{"formula": "ScCuSe2", "sg": "R-3m, rhombohedral", "xc": "SevenNet-0 (machine-learned potential)", "B0 [GPa]": 53}
{"formula": "Ba6SnO8", "sg": "Fm-3m, cubic", "case": "-1.5% equibiaxial strain in (001)", "xc": "r2SCAN meta-GGA", "remark": "doubtful: two programs disagree under PBEsol", "strain energy Es [meV/atom]": 4.964}
{"formula": "MnCo3Pd", "sg": "Imm2, orthorhombic", "xc": "HSE06 hybrid DFT", "density of states within about 0.2 eV of the Fermi energy [states/eV per atom]": 0.285, "spin polarisation of the electronic states near the Fermi level [%]": -30.05, "maximum local spin moment [μ_B]": 3.737}
{"formula": "NaRuS3", "sg": "R-3, rhombohedral", "xc": "DFT (PBEsol)", "volume per atom [Å3/atom]": 20.3}
{"formula": "KAgH3", "sg": "I4/mmm, tetragonal", "xc": "vdW-DF2", "conduction-band effective mass [m_0]": 0.26}
{"formula": "Ag8SbP2", "sg": "C2/m, monoclinic", "xc": "PET-OMat-S (machine-learned potential)", "B0 [GPa]": 71}
{"formula": "GST124", "sg": "I-4m2, tetragonal", "observed": "GeSb2Te4 (stable, layered, R-3m): density = 6.467 g/cm³ (calculated from lattice parameters)", "xc": "r2SCAN meta-GGA", "unit-cell edge length a [Å]": 6.080, "cell length c [Å]": 12.04, "density [g/cm3]": 6.165, "mean distance to the closest neighbouring atom [Å]": 3.009}
{"formula": "Ca2Au5Al2", "sg": "P4/mmm", "case": "-0.5% biaxial strain in the (100) plane", "xc": "BLYP", "strain energy Es [meV/atom]": -0.097, "avg. in-plane stress (+ = tension) [GPa]": -0.172}
{"formula": "CsAuHgTe2", "sg": "Cmme", "xc": "HSE06 hybrid DFT", "calculated electronic band gap [eV]": 1.46}
{"formula": "Be2Cd3SSe4", "sg": "I-4m2, tetragonal", "case": "+1.5% equibiaxial strain in (001)", "xc": "HSE06 hybrid DFT", "calculated electronic band gap [eV]": 2.05}
{"formula": "BaCu2AlS4", "sg": "I-42m", "xc": "DFT (PBEsol)", "formation energy from the elements [eV atom⁻¹]": -0.97}
{"formula": "silver aluminium telluride", "sg": "I-42d, tetragonal", "case": "1.5 GPa", "observed": "AgAlTe2 (chalcopyrite, I-42d) at ambient pressure: band gap = 2.27 eV (300 K)", "xc": "LMBJ", "calculated lowest direct bandgap [eV]": 2.106}
{"formula": "HgSnGePAs", "sg": "Pm, monoclinic", "xc": "PET-MAD-S 1.6 (machine-learned potential)", "lowest Γ-point phonon frequency excluding acoustic modes (imaginary reported as negative) [1/cm]": 32.24}
{"formula": "Al6P4SbAs", "sg": "C222, orthorhombic", "xc": "DFT (PBEsol)", "calculated lowest direct bandgap [eV]": 1.054}
{"formula": "MgMo5Se8", "sg": "F-43m, cubic", "xc": "MVS", "remark": "doubtful: the gap is so narrow that the bands may be inverted", "conduction-band effective mass [m_0]": 0.57}
{"formula": "In3NP2", "sg": "P3m1", "xc": "r2SCAN meta-GGA", "volume per atom [Å3/atom]": 22.2}
{"formula": "TiMn2Mg", "sg": "P4/mmm, tetragonal", "xc": "rSCAN", "remark": "doubtful", "density of states within about 0.2 eV of the Fermi energy [states/eV per atom]": 0.779, "⟨vF⟩ [10⁵ m/s]": 2.496, "spin polarisation of the electronic states near the Fermi level [%]": -76.37, "maximum local spin moment [μ_B]": 2.749}
{"formula": "CsYMnCl6", "sg": "P-31c, trigonal", "xc": "DFT (PBEsol)", "maximum local spin moment [μ_B]": 4.326, "energy relative to the P312 ordering [meV/atom]": -0.074}
{"formula": "Pt4Pd5", "sg": "I4/mmm", "xc": "PET-MAD-S 1.6 (machine-learned potential)", "volume per atom [Å3/atom]": 15.3}
{"formula": "Ti5CrMn6", "sg": "Immm, orthorhombic", "case": "under uniaxial strain of +1.5% in the [010] direction", "xc": "r2SCAN meta-GGA", "maximum distance from Ti to its first-shell neighbors [Å]": 2.979, "⟨ε⊥⟩ [%]": -0.349}
{"formula": "HfO3", "sg": "Cmcm, orthorhombic", "case": "+1% equibiaxial strain in (010)", "xc": "DFT-LDA", "remark": "doubtful", "hole eff. mass (directional harmonic avg.) [m_0]": 3.016}
{"formula": "magnesium sesquicarbide", "sg": "C2/m, monoclinic", "observed": "Mg2C3 (Pnnm): formation enthalpy = 79.5 kJ/mol (298 K)", "xc": "RPA@r2SCAN", "formation energy from the elements [eV atom⁻¹]": 0.08}
{"formula": "NbMo2PtTe8", "sg": "P2/m, monoclinic", "xc": "optB88-vdW", "volume per atom [Å3/atom]": 27.8}
{"formula": "TiSiP", "sg": "P4/nmm, tetragonal", "case": "under uniaxial strain of +0.5% in the [110] direction", "xc": "DFT (PBEsol)", "density of states within about 0.2 eV of the Fermi energy [states/eV per atom]": 0.356, "strain energy Es [meV/atom]": 0.356, "uniaxial stress σ (positive in tension) [GPa]": 1.686}
{"formula": "MgZnHg4S6", "sg": "Cm", "xc": "HSE06 hybrid DFT", "avg. NN distance at the S site (4 neighbors) [Å]": 2.512}
{"formula": "TaW2Ru", "sg": "Fm-3m", "case": "on the lattice of TaW2Ag", "xc": "r2SCAN meta-GGA", "remark": "doubtful", "⟨vF⟩ [10⁵ m/s]": 3.567}
{"formula": "CoPt2Ni5", "sg": "Cmmm, orthorhombic", "case": "using the CoFe2Ni5 cell parameters", "xc": "r2SCAN meta-GGA", "calculated electronic band gap [eV]": 0.00}
{"formula": "PdSnF6", "sg": "R-3m, rhombohedral", "xc": "N12", "remark": "doubtful: the cell is unstable against strain in DFT", "elastic stiffness c11 [GPa]": 29.04, "elastic stiffness c12 [GPa]": 86.15, "elastic stiffness c13 [GPa]": 50.76, "elastic stiffness c33 [GPa]": 136.6, "elastic stiffness c44 [GPa]": 17.73}
{"formula": "Ca2CoPt3", "sg": "R-3m, rhombohedral", "xc": "PBEsol+DMFT", "remark": "not the ground state", "max. long-lived d moment (PM state) [μ_B]": 0.972, "maximum equal-time d-shell moment [μ_B]": 1.629, "quasiparticle mass enhancement factor m*/mb": 1.920}
{"formula": "C4H4S2", "sg": "P2_1, monoclinic", "xc": "r2SCAN+D3(BJ)", "remark": "doubtful: two programs disagree under rVV10", "hole eff. mass (directional harmonic avg.) [m_0]": 3.562}
{"formula": "GeSe2", "sg": "P21/c", "case": "on the lattice of SiSe2", "xc": "PBE0", "calculated lowest direct bandgap [eV]": 3.308}
{"formula": "TaSn2S6", "sg": "R-3, rhombohedral", "xc": "rVV10", "elastic stiffness c33 [GPa]": 34.54, "elastic stiffness c44 [GPa]": 9.61, "isotropic Poisson ratio (VRH)": 0.267}